Calculated properties

[PBEsol, Reuss's bound at 300 K] tetragonal CaRuGe (space group P4/nmm): Reuss bulk modulus at 300 K by PBEsol = 62 GPa
[r2SCAN+rVV10] KLiPbCl6 (space group P-31c): net moment = 0.00 μB/atom